Simulation summary

We ran PBEsol on Mn3Co5Ni2 (P4mm) (remark: not the ground state) and found that its bulk modulus is 238 GPa.
When monoclinic Fe3Al4 (C2/m) is calculated with PET-OMat-S (machine-learned potential), the bulk modulus is 127 GPa.
When rhombohedral MgLaPt4Al2 (R-3m) is calculated with PET-OMAD-S (machine-learned potential), the bulk modulus is 124 GPa.
We ran HSE06 on Ba2AgO2F (R-3m) and found that its bulk modulus is 48 GPa.